Computed values

Compound  System  Functional  Remark  Result
adsorbate-free GaN(10-10)  ordered monolayer of the phosphonic acid C12H11O3P (R-PO(OH)2 → RPO3H* + H*, R = biphenyl-4-yl, H* on a surface anion), 4.06 molecules per nm², 2 per cell  optB88-vdW on rev-vdW-DF2 geometries  this kind of calculation missed its lab check; such changes were mostly too negative; protons moved, so the layer isn't quite the equation's product  change in work function after coating, taken as the vacuum-level step with band bending neglected 0.12 eV
bare RuO2(110)  ordered monolayer of the phosphonic acid C8H19O3P (R-PO(OH)2 → RPO3H* + H*, R = octyl, H* on a surface anion), 3.4 molecules per nm², 2 per cell  optB88-vdW on rev-vdW-DF2 geometries  this kind of calculation missed its lab check; r2SCAN+rVV10's magnetism here may be an artefact; such changes were mostly too negative; noisy by about 0.05 eV; without spin, though the layer may be magnetic  ΔΦ -0.32 eV
bare (001)-oriented monoclinic ZrO2 surface  ordered monolayer of the sulfonic acid C10H5F17O3S (R-SO3H → RSO3* + H*, R = 1H,1H,2H,2H-perfluorodecyl, H* on a surface anion), 1.86 molecules per nm², 1 per cell  rev-vdW-DF2  this kind of calculation missed its lab check; such changes were mostly too negative; the surface may rebuild to a lower form; includes a rearrangement of the surface  change in work function after coating, taken as the vacuum-level step with band bending neglected -0.34 eV
bare monoclinic HfO2(001)  ordered monolayer of the carboxylic acid C7HF5O2 (R-COOH → RCOO* + H*, R = pentafluorophenyl, H* on a surface anion), 3.79 molecules per nm², 2 per cell  BEEF-vdW on rev-vdW-DF2 geometries  this kind of calculation missed its lab check; such changes were mostly too negative; the surface may rebuild to a lower form; includes a rearrangement of the surface  change in work function after coating, taken as the vacuum-level step with band bending neglected -0.75 eV
clean ruthenium (0001) surface  ordered monolayer of the phosphonic acid C12H27O3P (R-PO(OH)2 → RPO3H* + ½ H2, R = dodecyl), 3.97 molecules per nm², 1 per cell  rev-vdW-DF2  this kind of calculation missed its lab check; such changes were mostly too negative  ΔΦ -2.59 eV
clean copper (110) surface  ordered monolayer of the thiol C12H26S (R-SH → RS* + ½ H2, R = dodecyl), 4.46 molecules per nm², 2 per cell  r2SCAN+rVV10 on rev-vdW-DF2 geometries  this kind of calculation missed its lab check; without the metal adatoms that real thiolates bind; such changes were mostly too negative; a thicker slab binds a little more weakly  ΔΦ -0.69 eV
bare β-Ga2O3(010)  ordered monolayer of the alcohol C18H38O (R-OH → RO* + H*, R = octadecyl, H* on a surface anion), 4.37 molecules per nm², 3 per cell  r2SCAN+rVV10 on rev-vdW-DF2 geometries  this kind of calculation missed its lab check; such changes were mostly too negative  change in work function after coating, taken as the vacuum-level step with band bending neglected -1.79 eV
4H-SiC(0001), with one OH on each top Si atom  ordered monolayer of the aminosilane C11H19NSi (O-H* + R-SiMe2(NMe2) → O-SiMe2R* + HNMe2, R = benzyl), 2.44 molecules per nm², 1 per cell  optB88-vdW on rev-vdW-DF2 geometries  this kind of calculation missed its lab check; on the hexagonally stacked one of this polytype's two terraces; such changes were mostly too negative; the uncoated slab has two close forms, which differ in work function  change in work function after coating, taken as the vacuum-level step with band bending neglected 0.19 eV